Computed values

We ran r2SCAN on K3Tl(SO4)2 [P-3m1, no. 164] and found that its mh (∥ ab) is 2.7 mₑ and its effective mass of holes in the c direction is 4.2 mₑ. We ran r2SCAN on Nd4B4O11F2 [C2/c, no. 15] and found that its hole effective mass mh* at 2° from the (100) normal is 2.7 mₑ, its hole mass along the b-axis is 6.7 mₑ and its effective mass of holes at 2° to the c-axis is 19 mₑ. When KInBr4 [Pnna] is calculated with r2SCAN+rVV10, the hole effective mass along the a axis is 4.6 mₑ, the hole mass along the b-axis is 7.1 mₑ and the effective mass of holes in the c direction is 9.0 mₑ. We ran r2SCAN+rVV10 on Ba6BiAs2P [P2_1/c, no. 14] and found that its hole mass along the b-axis is 2.0 mₑ, its hole effective mass along the a axis is 2.4 mₑ and its effective mass of holes along c* is 8.1 mₑ. When BaSe2S [Cc] is calculated with r2SCAN+rVV10, the hole band mass in a direction inclined at 11° to [100] is 0.53 mₑ, the hole mass along the b-axis is 0.88 mₑ and the hole effective mass at 11° from the c* axis is 2.3 mₑ. We ran r2SCAN+rVV10 on MgSb [Pbca, no. 61] and found that its hole mass along the b-axis is 0.39 mₑ, its effective mass of holes in the c direction is 0.52 mₑ and its hole effective mass along the a axis is 0.55 mₑ. We ran r2SCAN+U on MnPdTeO6 [P-31c] and found that its mh (∥ ab) is 5.8 mₑ and its effective mass of holes in the c direction is 3.1 mₑ. We ran r2SCAN on lithium niobate [R3m, no. 160] and found that its mh (∥ ab) is 1.5 mₑ and its effective mass of holes in the c direction is 2.9 mₑ. We ran r2SCAN+U on Tl2SrUBr8 [P-1, no. 2] and found that its hole effective mass at 5° from [01−1] is 3.6 mₑ, its hole effective mass at 21° from [1−1−1] is 6.9 mₑ and its hole effective mass at 18° from [110] is 13 mₑ. We ran r2SCAN on CsNbWO6 [Imma] and found that its hole mass along the b-axis is 1.4 mₑ, its effective mass of holes in the c direction is 2.6 mₑ and its hole effective mass along the a axis is 4.8 mₑ. When Fr2MnSe2 [Ibam, no. 72] is calculated with r2SCAN+rVV10, the effective mass of holes in the c direction is 2.9 mₑ, the hole effective mass along the a axis is 8.7 mₑ and the hole mass along the b-axis is 36 mₑ. We ran r2SCAN on Sr2CaUN4 [P2/m] and found that its hole effective mass along [10−1] is 0.75 mₑ, its hole mass along the b-axis is 1.4 mₑ and its hole effective mass at 3° from [101] is 2.1 mₑ. We ran r2SCAN+rVV10 on CsNaGa2Cl8 [R-3, no. 148] and found that its mh (∥ ab) is 11 mₑ and its effective mass of holes in the c direction is 18 mₑ. When Na2ZrBr6 [R-3] is calculated with r2SCAN+rVV10, the mh (∥ ab) is 2.7 mₑ and the effective mass of holes in the c direction is 0.58 mₑ. We ran r2SCAN on Sc3Al3C2O5 [P6_3/mmc, no. 194] and found that its mh (∥ ab) is 0.39 mₑ. When ordered Fr2Te0.5Se0.5 [P4/mmm, no. 123] is calculated with r2SCAN+rVV10, the mh (∥ ab) is 2.0 mₑ and the effective mass of holes in the c direction is 3.4 mₑ.